interstitial phosphorus impurity just beneath the (100) face of iridium, 1.7 P atoms/nm², lowest-energy site within 2.15 Å below the surface by rev-vdW-DF2 (remark: the real surface reconstructs, unlike this one; a host atom moved far off its site) => P z-coordinate relative to the top atoms of the clean slab (positive towards vacuum) 0.12 Å, minimum P–Ir interatomic distance 2.23 Å, q$_{Bader}$(P) 0.37 e
P adsorbed on Si/Ti-terminated Ti$_{5}$Si$_{3}$(0001), 2.1 P/nm², most stable site by rev-vdW-DF2 => P z-coordinate relative to the top atoms of the clean slab (positive towards vacuum) 1.44 Å, minimum P–Ti interatomic distance 2.35 Å, minimum P–Si interatomic distance 2.45 Å, q$_{Bader}$(P) -1.05 e